crystal & symmetry & method & remark & enthalpy of mixing ΔH_mix with respect to pure Fm-3m calcium and Fm-3m lithium [meV per atom] \\
\hline
CaLi & P4/mmm & SevenNet-0 (machine-learned potential) & doubtful: the cell and its end members may not have kept one structure & 23.89 \\